With r2SCAN+rVV10, we obtain for a K interstitial in Ge₄SSe₃ [P1̄] (ordered alloy) (remark: the guest may have taken a host atom's site; this charge state isn't settled) a nearest-neighbour K–S distance, charge state -1 of 2.94 Å.